gaseous RuMeCl, name: chloro(methyl)ruthenium by binary-encounter-Bethe (BEB) theory on Hartree-Fock orbitals with an ωB97M-V threshold (remark: not checked against measurements; Hartree-Fock's electronic state may differ from DFT's; a ground state's spin is unsure) -> total ionisation cross section σ_ion for 70 eV electrons 11.0 Å², total ionisation cross section σ_ion for 100 eV electrons 10.7 Å², total ionisation cross section σ_ion for 200 eV electrons 8.50 Å², total ionisation cross section σ_ion for 500 eV electrons 5.03 Å², total ionisation cross section σ_ion for 1000 eV electrons 3.06 Å²
gaseous PtS, name: platinum monosulfide by binary-encounter-Bethe (BEB) theory on Hartree-Fock orbitals with an ωB97M-V threshold (remark: not checked against measurements; Hartree-Fock's electronic state may differ from DFT's) -> total ionisation cross section σ_ion for 70 eV electrons 9.95 Å², total ionisation cross section σ_ion for 100 eV electrons 9.57 Å², total ionisation cross section σ_ion for 200 eV electrons 7.56 Å², total ionisation cross section σ_ion for 500 eV electrons 4.45 Å², total ionisation cross section σ_ion for 1000 eV electrons 2.70 Å²